Relaxed structures from a DFT study of C on O's site in Al2O3 (R-3c)

They can include metastable forms and reference structures, such as a clean host or a free molecule. Learned potentials proposed many of the starting structures, and made any amorphous part.

A periodic cell (Al76CO113, charge +3, net moment 1 μB), relaxed in HSE06:
190
Lattice="4.7596 10.9917 -4.3321 7.1393 -9.6178 -4.3321 -11.8989 -1.374 -4.3321" pbc="T T T"
Al -0.001 0.003 -11.094
Al -0.001 -2.74 -10.608
Al -2.383 1.37 -10.589
Al 2.379 1.371 -10.599
O -0.919 -4.115 -9.758
O -0.727 -1.264 -9.757
O 1.455 0.005 -9.77
O -0.735 1.267 -9.762
O 4.031 1.263 -9.754
O -3.125 2.877 -9.777
O 1.641 2.858 -9.756
O -0.923 4.119 -9.757
O -3.102 -5.385 -9.748
O -3.095 -2.859 -9.74
O 1.642 -2.864 -9.742
O 4.03 -1.261 -9.749
O -3.304 0.002 -9.748
O 6.215 0.006 -9.742
O -3.052 5.391 -9.723
Al -0.003 -5.489 -8.998
Al -4.752 -5.504 -8.914
Al -2.376 -1.363 -8.924
Al 2.385 -1.36 -8.932
Al 7.134 -1.373 -8.896
Al -4.763 2.738 -8.915
Al -0.015 2.747 -8.914
Al 4.743 2.737 -8.907
Al -2.357 6.889 -8.875
Al -0.001 0.028 -8.458
Al -4.771 -8.246 -8.435
Al -2.393 -4.12 -8.437
Al 2.382 -4.116 -8.433
Al -4.755 -0.009 -8.42
Al 4.763 0.001 -8.425
Al 9.517 0.004 -8.418
Al -2.369 4.122 -8.409
Al 2.343 4.087 -8.427
Al -4.754 8.257 -8.406
O -3.844 -9.614 -7.596
O -1.652 -8.351 -7.589
O -6.441 -8.345 -7.608
O -4.052 -6.759 -7.587
O 0.772 -6.757 -7.574
O -6.234 -5.489 -7.582
O -1.474 -5.511 -7.595
O -4.033 -4.24 -7.58
O 5.471 -4.243 -7.588
O -6.406 -2.632 -7.566
O 3.102 -2.632 -7.573
O 7.863 -2.633 -7.574
O -3.819 -1.393 -7.581
O 5.683 -1.368 -7.58
O 10.444 -1.381 -7.6
O 0.953 -1.326 -7.619
O -6.405 -0.116 -7.577
O -1.641 -0.131 -7.594
O 3.118 -0.1 -7.582
O 7.872 -0.113 -7.578
O -4.03 1.485 -7.59
O 0.724 1.494 -7.594
O 5.495 1.483 -7.59
O 10.243 1.493 -7.59
O -1.469 2.74 -7.592
O 3.299 2.744 -7.588
O 8.059 2.742 -7.576
O -6.213 2.751 -7.594
O -4.04 4.014 -7.604
O 0.702 4.009 -7.586
O 5.479 3.97 -7.554
O -6.41 5.604 -7.599
O -1.656 5.612 -7.566
O -3.847 6.869 -7.588
O -6.411 8.125 -7.601
O -1.659 8.139 -7.577
O -4.03 9.737 -7.585
O 3.246 -5.493 -7.533
O 0.711 -4.241 -7.546
O -1.615 -2.684 -7.538
O 3 5.559 -7.523
O 0.896 6.887 -7.548
Al 0.075 -2.661 -6.858
Al 2.456 -6.988 -6.847
Al 4.775 -2.736 -6.762
Al -7.138 1.369 -6.75
Al -2.381 1.362 -6.763
Al -7.119 -6.873 -6.737
Al -2.425 -6.899 -6.746
Al -4.75 -2.757 -6.731
Al 9.515 -2.748 -6.749
Al 2.369 1.387 -6.747
Al 7.138 1.358 -6.73
Al 4.641 5.379 -6.69
Al -4.761 5.496 -6.746
Al -0.017 5.489 -6.72
Al -2.386 9.623 -6.737
Al -0.076 -5.602 -6.431
Al 2.37 -9.642 -6.255
Al -4.766 -5.491 -6.258
Al 4.766 -5.492 -6.276
Al -7.135 -1.373 -6.251
Al -2.39 -1.387 -6.276
Al 7.15 -1.372 -6.253
Al 2.421 -1.32 -6.28
Al -9.528 2.741 -6.258
Al -4.754 2.741 -6.272
Al -0.001 2.757 -6.273
Al 4.762 2.701 -6.248
Al -2.381 6.869 -6.242
Al 2.347 6.866 -6.205
Al 7.252 6.859 -6.124
O -0.716 -1.497 -5.456
O 6.194 5.517 -5.48
O 4.042 6.748 -5.469
O 6.38 8.313 -5.479
O 4.018 -9.711 -5.422
O 6.381 -8.121 -5.429
O 1.645 -8.042 -5.432
O -0.928 -6.879 -5.432
O 3.735 -6.794 -5.402
O -3.11 -5.608 -5.414
O 6.398 -5.606 -5.422
O -5.478 -4.006 -5.404
O 4.067 -3.995 -5.435
O -8.072 -2.76 -5.415
O -3.269 -2.773 -5.402
O 1.45 -2.698 -5.427
O 6.227 -2.745 -5.414
O -10.256 -1.496 -5.414
O -5.478 -1.494 -5.414
O 4.036 -1.492 -5.397
O -7.867 0.109 -5.414
O -3.097 0.101 -5.434
O 1.65 0.122 -5.422
O 6.414 0.108 -5.408
O -10.454 1.371 -5.42
O -5.678 1.375 -5.412
O -0.926 1.382 -5.432
O 3.833 1.363 -5.411
O -7.863 2.631 -5.419
O -3.116 2.635 -5.413
O 1.646 2.635 -5.42
O 6.41 2.628 -5.415
O -5.487 4.234 -5.422
O -0.733 4.228 -5.415
O 4.023 4.202 -5.395
O -3.313 5.489 -5.408
O 1.44 5.495 -5.39
O -0.736 6.758 -5.402
O 1.65 8.366 -5.412
O 3.831 9.621 -5.429
O -0.626 -4.227 -5.162
O 1.304 -5.311 -5.07
Al 4.743 -8.237 -4.573
Al 2.532 -3.95 -4.601
Al -9.527 0.004 -4.579
Al -4.748 -0.013 -4.592
Al 4.765 0.009 -4.564
Al 0.017 0.072 -4.587
Al -2.373 4.118 -4.592
Al 2.359 4.112 -4.561
Al 4.75 8.242 -4.585
Al -2.486 -4.16 -4.474
C 0.385 -4.641 -4.247
Al -4.777 -2.734 -4.08
Al 4.827 -2.713 -4.093
Al -0.063 -2.532 -4.125
Al -7.144 1.352 -4.107
Al -2.358 1.36 -4.127
Al 2.39 1.38 -4.089
Al -0.005 5.499 -4.082
Al 4.752 5.493 -4.073
Al 2.377 -6.899 -4.009
O -1.631 -2.867 -3.261
O -1.443 -0.016 -3.276
O -3.992 1.207 -3.276
O 0.725 1.269 -3.254
O 3.107 5.386 -3.254
O 3.02 -5.306 -3.247
O 3.053 -2.866 -3.238
O -4.028 -1.271 -3.249
O 0.745 -1.239 -3.244
O -6.205 0.009 -3.241
O 3.305 0 -3.245
O -1.68 2.855 -3.246
O 3.105 2.861 -3.244
O 0.915 4.122 -3.245
Al -2.387 -1.367 -2.401
Al 2.384 -1.346 -2.384
Al -0.008 2.756 -2.412
Al -0.013 0.017 -1.916

A periodic cell (Al76CO113, charge +2), relaxed in HSE06:
190
Lattice="4.7596 10.9917 -4.3321 7.1393 -9.6178 -4.3321 -11.8989 -1.374 -4.3321" pbc="T T T"
Al 0 0.002 -11.097
Al -0.002 -2.745 -10.611
Al -2.385 1.372 -10.592
Al 2.381 1.376 -10.601
O 1.642 -2.865 -9.75
O -0.728 -1.264 -9.763
O 4.031 -1.26 -9.757
O 1.456 0.009 -9.78
O -0.735 1.267 -9.764
O 4.035 1.26 -9.758
O -3.119 2.872 -9.765
O 1.637 2.857 -9.755
O -0.925 4.119 -9.755
O -3.097 -5.386 -9.741
O -0.915 -4.118 -9.748
O -3.092 -2.861 -9.737
O -3.3 0 -9.749
O 6.218 -0.001 -9.747
O -3.059 5.393 -9.72
Al 0.002 -5.486 -8.951
Al -4.752 -5.5 -8.909
Al -2.373 -1.366 -8.92
Al 2.381 -1.361 -8.942
Al 7.139 -1.376 -8.897
Al -4.766 2.738 -8.916
Al -0.018 2.747 -8.912
Al 4.753 2.73 -8.899
Al -2.359 6.888 -8.879
Al -0.003 0.029 -8.463
Al -4.769 -8.243 -8.433
Al -2.382 -4.12 -8.427
Al 2.384 -4.114 -8.43
Al -4.752 -0.009 -8.421
Al 4.766 -0.007 -8.429
Al 9.52 0.003 -8.423
Al -2.373 4.121 -8.409
Al 2.337 4.084 -8.423
Al -4.755 8.254 -8.413
O -3.842 -9.613 -7.599
O -6.436 -8.345 -7.604
O -1.65 -8.348 -7.584
O -4.044 -6.758 -7.586
O -6.229 -5.489 -7.58
O -1.456 -5.496 -7.564
O -4.029 -4.238 -7.581
O 5.47 -4.242 -7.581
O -6.406 -2.635 -7.569
O 3.116 -2.622 -7.598
O 7.866 -2.636 -7.569
O -3.817 -1.393 -7.579
O 5.687 -1.374 -7.582
O 10.444 -1.382 -7.596
O 0.949 -1.318 -7.643
O -6.402 -0.116 -7.573
O -1.641 -0.129 -7.595
O 3.117 -0.093 -7.592
O 7.875 -0.114 -7.578
O -4.031 1.483 -7.585
O 0.721 1.494 -7.595
O 5.494 1.454 -7.586
O 10.243 1.493 -7.591
O -1.473 2.738 -7.588
O 3.293 2.734 -7.588
O -6.215 2.751 -7.594
O 8.058 2.75 -7.58
O -4.039 4.013 -7.595
O 0.692 4.003 -7.585
O -6.411 5.602 -7.602
O -1.655 5.611 -7.566
O -3.847 6.869 -7.587
O 0.894 6.891 -7.551
O -6.41 8.124 -7.604
O -1.657 8.137 -7.581
O -4.029 9.738 -7.59
O 0.766 -6.745 -7.547
O 3.252 -5.495 -7.535
O 0.722 -4.236 -7.539
O -1.609 -2.677 -7.539
O 5.488 3.905 -7.546
O 2.949 5.542 -7.509
Al 2.451 -6.984 -6.833
Al 0.088 -2.654 -6.843
Al 4.77 -2.735 -6.756
Al -2.383 1.359 -6.758
Al 4.643 5.375 -6.781
Al -7.127 -6.871 -6.738
Al -2.41 -6.886 -6.735
Al -4.749 -2.758 -6.732
Al 9.521 -2.753 -6.745
Al -7.135 1.373 -6.746
Al 2.366 1.391 -6.746
Al 7.139 1.36 -6.735
Al -4.765 5.495 -6.746
Al -0.012 5.492 -6.721
Al -2.383 9.621 -6.741
Al 2.376 -9.643 -6.254
Al -0.053 -5.567 -6.342
Al -4.763 -5.493 -6.256
Al 4.754 -5.481 -6.262
Al -7.134 -1.372 -6.253
Al -2.38 -1.393 -6.268
Al 7.151 -1.375 -6.252
Al 2.43 -1.304 -6.301
Al -9.521 2.743 -6.257
Al -4.756 2.745 -6.269
Al -0.006 2.755 -6.269
Al 4.766 2.702 -6.247
Al -2.381 6.866 -6.245
Al 2.357 6.859 -6.211
Al 7.241 6.847 -6.144
O 1.474 -2.648 -5.503
O 6.202 5.506 -5.47
O 4.04 6.744 -5.463
O 6.386 8.313 -5.481
O 4.023 -9.716 -5.422
O 1.651 -8.064 -5.438
O 6.383 -8.121 -5.427
O -0.93 -6.885 -5.412
O 3.745 -6.801 -5.404
O -3.112 -5.609 -5.415
O 6.396 -5.603 -5.417
O -5.479 -4.007 -5.408
O 4.038 -3.986 -5.425
O -8.07 -2.756 -5.415
O -3.266 -2.777 -5.401
O 6.224 -2.749 -5.413
O -10.254 -1.496 -5.417
O -5.475 -1.494 -5.415
O -0.711 -1.497 -5.446
O 4.043 -1.481 -5.41
O -7.865 0.113 -5.412
O -3.096 0.098 -5.432
O 1.653 0.132 -5.43
O 6.419 0.104 -5.405
O -10.451 1.373 -5.419
O -5.677 1.379 -5.406
O -0.924 1.378 -5.428
O 3.836 1.365 -5.408
O -7.86 2.637 -5.404
O -3.116 2.633 -5.411
O 1.645 2.641 -5.419
O 6.414 2.619 -5.408
O -5.489 4.233 -5.412
O -0.736 4.228 -5.411
O 4.023 4.207 -5.413
O -3.312 5.487 -5.409
O 1.432 5.497 -5.383
O -0.739 6.757 -5.4
O 1.653 8.361 -5.411
O 3.836 9.62 -5.427
O -0.604 -4.2 -5.125
O 1.371 -5.359 -5.045
Al 4.738 -8.234 -4.573
Al 2.452 -3.915 -4.608
Al -9.524 0.004 -4.58
Al -4.747 -0.013 -4.589
Al 0.018 0.05 -4.586
Al 4.768 0.007 -4.565
Al -2.376 4.116 -4.583
Al 2.366 4.118 -4.566
Al 4.751 8.233 -4.593
Al -2.447 -4.164 -4.472
C 0.488 -4.591 -4.083
Al -4.766 -2.74 -4.083
Al 4.805 -2.724 -4.093
Al -0.002 -2.59 -4.14
Al -7.141 1.362 -4.097
Al -2.355 1.36 -4.122
Al 2.389 1.382 -4.091
Al -0.006 5.496 -4.079
Al 4.755 5.492 -4.112
Al 2.365 -6.868 -4.02
O -1.619 -2.87 -3.252
O 0.751 -1.238 -3.257
O -1.442 -0.014 -3.271
O -3.993 1.211 -3.276
O 0.726 1.27 -3.253
O 3.112 5.384 -3.255
O 3.044 -5.313 -3.219
O 3.07 -2.851 -3.246
O -4.024 -1.271 -3.25
O -6.204 0.007 -3.245
O 3.306 0.003 -3.246
O -1.679 2.856 -3.244
O 3.109 2.862 -3.242
O 0.916 4.122 -3.241
Al -2.375 -1.38 -2.409
Al 2.384 -1.35 -2.392
Al -0.009 2.756 -2.41
Al -0.011 0.015 -1.922

A periodic cell (Al76CO113, net moment 2 μB), relaxed in HSE06:
190
Lattice="4.7596 10.9917 -4.3321 7.1393 -9.6178 -4.3321 -11.8989 -1.374 -4.3321" pbc="T T T"
Al 0.002 -0.001 -11.082
Al 0.001 -2.748 -10.594
Al -2.381 1.373 -10.592
Al 2.382 1.379 -10.594
O -3.109 -2.861 -9.751
O 1.653 -2.858 -9.755
O -0.729 -1.258 -9.76
O 4.032 -1.258 -9.756
O -3.301 -0.004 -9.752
O 1.458 0.007 -9.763
O -0.728 1.266 -9.754
O -3.11 -5.384 -9.745
O -0.923 -4.122 -9.749
O 6.218 0.001 -9.749
O 4.032 1.264 -9.749
O -3.106 2.854 -9.74
O 1.652 2.863 -9.749
O -0.921 4.122 -9.749
O -3.102 5.375 -9.735
Al -4.759 -5.496 -8.905
Al 0 -5.496 -8.902
Al -2.378 -1.374 -8.915
Al 2.377 -1.368 -8.925
Al 7.143 -1.372 -8.908
Al -4.747 2.716 -8.873
Al 4.758 2.748 -8.899
Al 0.001 2.751 -8.909
Al -2.377 6.87 -8.901
Al -4.76 -8.243 -8.425
Al -2.382 -4.121 -8.426
Al 2.384 -4.117 -8.429
Al -4.764 -0.013 -8.422
Al -0.006 0.012 -8.439
Al 4.762 -0.002 -8.43
Al 9.522 0 -8.429
Al -2.378 4.119 -8.416
Al 2.378 4.124 -8.422
Al -4.76 8.241 -8.429
O -3.838 -9.617 -7.588
O -6.412 -8.354 -7.583
O -1.652 -8.355 -7.578
O -4.032 -6.757 -7.581
O 0.727 -6.753 -7.574
O -6.221 -5.497 -7.582
O -1.459 -5.495 -7.584
O 3.3 -5.491 -7.579
O -4.032 -4.234 -7.582
O 0.73 -4.231 -7.597
O 5.49 -4.233 -7.585
O -6.414 -2.642 -7.581
O -1.652 -2.625 -7.599
O 3.118 -2.626 -7.603
O 7.87 -2.636 -7.582
O -3.84 -1.377 -7.583
O 0.922 -1.356 -7.618
O 5.686 -1.375 -7.587
O 10.441 -1.373 -7.581
O -6.414 -0.121 -7.577
O -1.656 -0.105 -7.592
O 3.108 -0.102 -7.591
O 7.871 -0.113 -7.584
O -4.032 1.474 -7.574
O 0.725 1.492 -7.589
O 5.49 1.469 -7.577
O 10.248 1.488 -7.588
O -1.458 2.749 -7.581
O 3.301 2.744 -7.58
O 8.061 2.751 -7.581
O -4.021 4 -7.562
O 0.725 4.012 -7.583
O 5.49 3.967 -7.558
O -6.408 5.606 -7.568
O -1.649 5.609 -7.58
O 3.094 5.596 -7.562
O -3.837 6.866 -7.584
O 0.921 6.872 -7.582
O -6.411 8.128 -7.59
O -1.652 8.132 -7.584
O -4.031 9.729 -7.587
O -6.217 2.729 -7.546
Al 0.009 -2.734 -6.788
Al -7.134 -6.873 -6.737
Al -2.379 -6.867 -6.737
Al 2.377 -6.865 -6.735
Al -4.762 -2.75 -6.737
Al 4.762 -2.744 -6.749
Al 9.519 -2.748 -6.739
Al -7.144 1.36 -6.726
Al -2.379 1.376 -6.738
Al 2.372 1.383 -6.743
Al 7.145 1.369 -6.74
Al -4.755 5.492 -6.735
Al 0.003 5.5 -6.739
Al -2.381 9.618 -6.742
Al 4.734 5.4 -6.65
Al 2.376 -9.612 -6.255
Al -4.757 -5.495 -6.257
Al -0.007 -5.482 -6.255
Al 4.76 -5.496 -6.262
Al -7.147 -1.383 -6.257
Al -2.39 -1.367 -6.27
Al 7.14 -1.377 -6.26
Al 2.391 -1.343 -6.291
Al 4.767 2.71 -6.251
Al -0.001 2.757 -6.263
Al -2.377 6.87 -6.259
Al 2.387 6.868 -6.26
Al -9.519 2.746 -6.249
Al -4.764 2.743 -6.24
Al 7.146 6.801 -6.195
O -0.75 -3.983 -5.461
O 1.463 -2.7 -5.501
O 4.029 -9.727 -5.417
O 1.649 -8.123 -5.411
O 6.407 -8.129 -5.418
O -0.921 -6.862 -5.408
O 3.832 -6.86 -5.411
O -3.107 -5.605 -5.415
O 1.647 -5.586 -5.41
O 6.409 -5.606 -5.415
O -5.489 -4.012 -5.416
O 4.037 -4.002 -5.429
O -8.068 -2.759 -5.419
O -3.305 -2.744 -5.421
O 6.218 -2.749 -5.417
O -10.251 -1.494 -5.42
O -5.494 -1.489 -5.415
O 4.033 -1.484 -5.425
O -0.732 -1.446 -5.444
O -7.871 0.106 -5.413
O -3.112 0.114 -5.416
O 1.65 0.129 -5.43
O 6.411 0.103 -5.413
O -10.444 1.374 -5.413
O -5.684 1.367 -5.402
O -0.927 1.389 -5.42
O 3.835 1.363 -5.411
O -7.87 2.631 -5.404
O -3.111 2.636 -5.408
O 1.65 2.641 -5.417
O 6.413 2.617 -5.402
O -5.487 4.233 -5.41
O -0.73 4.237 -5.416
O 4.03 4.195 -5.388
O -3.3 5.497 -5.416
O 1.456 5.495 -5.411
O 4.011 6.732 -5.372
O -0.727 6.761 -5.417
O 6.406 8.334 -5.422
O 1.653 8.357 -5.419
O 3.838 9.613 -5.424
O 6.224 5.447 -5.33
Al 4.754 -8.24 -4.575
Al -2.374 -4.117 -4.572
Al 2.385 -4.054 -4.637
Al -9.523 -0.005 -4.576
Al -4.763 -0.005 -4.57
Al 0.002 0.04 -4.581
Al 4.759 -0.008 -4.57
Al -2.379 4.124 -4.574
Al 2.372 4.118 -4.561
Al 4.753 8.232 -4.578
Al -0.027 -2.65 -4.182
Al 2.37 -6.854 -4.08
Al -4.758 -2.748 -4.092
Al 4.764 -2.749 -4.096
Al -7.14 1.376 -4.083
Al -2.389 1.379 -4.09
Al 2.383 1.373 -4.091
Al 0.001 5.498 -4.094
Al 4.77 5.483 -4.044
O 3.098 -2.865 -3.266
O -1.667 -2.844 -3.27
O -4.036 -1.258 -3.251
O 0.727 -1.218 -3.273
O -1.462 0.01 -3.253
O 3.298 -0.008 -3.25
O 0.727 1.28 -3.255
O 3.099 -5.381 -3.234
C 0.822 -4.121 -3.249
O -6.219 0.001 -3.245
O -4.035 1.266 -3.244
O -1.654 2.864 -3.248
O 3.105 2.853 -3.24
O 0.921 4.125 -3.246
O 3.109 5.374 -3.233
Al -2.384 -1.37 -2.412
Al 2.367 -1.392 -2.419
Al -0.002 2.754 -2.406
Al -0.003 0.004 -1.933

A periodic cell (Al76CO113, charge -1, net moment 1 μB), relaxed in HSE06:
190
Lattice="4.7596 10.9917 -4.3321 7.1393 -9.6178 -4.3321 -11.8989 -1.374 -4.3321" pbc="T T T"
Al 0.006 0.002 -11.071
Al 0.002 -2.748 -10.601
Al -2.377 1.369 -10.595
Al 2.387 1.37 -10.574
O -3.108 -5.381 -9.75
O -0.925 -4.124 -9.759
O -3.113 -2.861 -9.762
O -0.728 -1.264 -9.755
O -3.305 -0.005 -9.756
O 1.652 -2.86 -9.748
O 4.037 -1.262 -9.736
O 1.46 -0.001 -9.74
O 6.221 0 -9.746
O -0.728 1.261 -9.747
O 4.037 1.263 -9.733
O -3.104 2.851 -9.745
O 1.657 2.859 -9.738
O -0.917 4.115 -9.746
O -3.1 5.369 -9.739
Al -4.757 -5.498 -8.904
Al -0.001 -5.492 -8.909
Al -2.379 -1.381 -8.92
Al 2.38 -1.375 -8.895
Al 7.147 -1.371 -8.908
Al -4.757 2.743 -8.905
Al 0.002 2.744 -8.899
Al 4.764 2.746 -8.899
Al -2.379 6.863 -8.9
Al -4.751 -8.248 -8.421
Al -2.384 -4.129 -8.436
Al 2.375 -4.119 -8.423
Al -4.76 -0.002 -8.428
Al -0.004 -0.003 -8.424
Al 4.757 -0.003 -8.415
Al 9.527 0.001 -8.439
Al -2.379 4.118 -8.424
Al 2.381 4.116 -8.419
Al -4.753 8.261 -8.409
O -3.829 -9.602 -7.553
O -6.404 -8.359 -7.581
O -1.638 -8.351 -7.57
O -4.027 -6.759 -7.577
O 0.728 -6.757 -7.582
O -6.205 -5.506 -7.581
O -1.461 -5.501 -7.587
O 3.296 -5.49 -7.582
O -4.032 -4.238 -7.586
O 0.716 -4.239 -7.598
O 5.488 -4.224 -7.585
O -6.405 -2.641 -7.583
O -1.665 -2.648 -7.616
O 3.112 -2.636 -7.589
O 7.869 -2.633 -7.586
O -3.846 -1.382 -7.592
O 0.922 -1.375 -7.593
O 5.683 -1.374 -7.577
O 10.445 -1.374 -7.59
O -6.398 -0.106 -7.577
O -1.668 -0.108 -7.611
O 3.108 -0.115 -7.574
O 7.871 -0.113 -7.586
O -4.032 1.489 -7.588
O 0.725 1.483 -7.581
O 5.491 1.478 -7.576
O 10.254 1.486 -7.582
O -6.216 2.748 -7.581
O -1.459 2.747 -7.58
O 3.303 2.741 -7.577
O 8.067 2.742 -7.582
O -4.03 4.01 -7.581
O 0.728 4.006 -7.581
O 5.491 3.991 -7.58
O -6.411 5.604 -7.575
O -1.649 5.603 -7.578
O 3.107 5.596 -7.58
O -3.825 6.876 -7.566
O 0.911 6.86 -7.587
O -6.408 8.131 -7.57
O -1.644 8.13 -7.575
O -4.011 9.735 -7.546
Al -0.018 -2.743 -6.753
Al -7.135 -6.877 -6.739
Al -2.377 -6.87 -6.734
Al 2.377 -6.868 -6.737
Al -4.766 -2.756 -6.739
Al 4.753 -2.746 -6.737
Al 9.522 -2.744 -6.749
Al -7.14 1.375 -6.74
Al -2.381 1.368 -6.743
Al 2.375 1.367 -6.724
Al 7.143 1.37 -6.742
Al -4.758 5.499 -6.741
Al 0.002 5.49 -6.739
Al 4.763 5.479 -6.742
Al -2.368 9.618 -6.727
Al 2.391 -9.62 -6.261
Al -4.758 -5.502 -6.258
Al 0.003 -5.499 -6.262
Al 4.756 -5.495 -6.261
Al -7.14 -1.368 -6.254
Al -2.407 -1.377 -6.285
Al 7.135 -1.374 -6.262
Al -9.515 2.75 -6.259
Al 4.757 2.737 -6.253
Al -4.761 2.75 -6.26
Al -2.378 6.872 -6.254
Al 2.383 6.875 -6.267
Al 7.142 6.858 -6.26
Al 2.362 -1.379 -6.238
Al -0.002 2.737 -6.248
O 1.466 -2.8 -5.476
O -0.78 -1.501 -5.511
O 4.029 -9.728 -5.41
O 1.654 -8.139 -5.413
O 6.426 -8.121 -5.409
O -0.919 -6.873 -5.413
O 3.843 -6.876 -5.421
O -3.109 -5.612 -5.416
O 1.657 -5.622 -5.422
O 6.41 -5.6 -5.416
O -5.492 -4.018 -5.416
O -0.738 -4.028 -5.425
O 4.038 -4.017 -5.42
O -8.043 -2.75 -5.406
O -3.317 -2.756 -5.427
O 6.218 -2.75 -5.415
O -5.491 -1.488 -5.414
O 4.025 -1.492 -5.408
O -7.855 0.123 -5.404
O -3.131 0.116 -5.442
O 1.637 0.117 -5.414
O 6.406 0.109 -5.416
O -10.431 1.397 -5.391
O -5.68 1.379 -5.415
O -0.938 1.37 -5.422
O 3.835 1.371 -5.411
O -7.864 2.641 -5.417
O -3.114 2.645 -5.417
O 1.652 2.642 -5.422
O 6.412 2.632 -5.416
O -5.487 4.234 -5.417
O -0.727 4.234 -5.414
O 4.033 4.23 -5.416
O -3.301 5.497 -5.415
O 1.46 5.498 -5.418
O 6.221 5.483 -5.411
O -0.727 6.759 -5.414
O 4.04 6.758 -5.424
O 6.452 8.321 -5.354
O 1.654 8.356 -5.419
O 3.842 9.631 -5.418
O -10.208 -1.45 -5.32
Al 4.774 -8.248 -4.582
Al -2.386 -4.122 -4.575
Al 2.386 -4.13 -4.57
Al -0.075 -0.059 -4.553
Al -4.759 -0.002 -4.575
Al 4.752 -0.001 -4.564
Al -2.38 4.131 -4.572
Al 2.38 4.118 -4.573
Al 4.774 8.255 -4.593
Al -9.502 0.022 -4.546
Al 2.386 -6.88 -4.092
Al 0.012 -2.793 -4.113
Al 4.768 -2.758 -4.089
Al -4.758 -2.748 -4.09
Al -7.129 1.376 -4.091
Al -2.399 1.397 -4.098
Al 2.35 1.356 -4.073
Al 0.002 5.503 -4.094
Al 4.764 5.5 -4.095
O 0.942 -4.194 -3.266
O -1.681 -2.883 -3.266
O -4.03 -1.262 -3.252
O -1.541 0.052 -3.261
O -4.049 1.272 -3.257
O -1.662 2.883 -3.251
O 3.113 5.387 -3.254
O 3.124 -5.412 -3.25
O 3.158 -2.913 -3.232
C 0.741 -1.284 -3.25
O -6.214 -0.001 -3.246
O 3.336 0.015 -3.233
O 0.728 1.362 -3.239
O 3.109 2.863 -3.248
O 0.926 4.147 -3.244
Al -2.346 -1.358 -2.426
Al 2.411 -1.407 -2.385
Al -0.006 2.778 -2.402
Al 0.09 0.036 -1.946
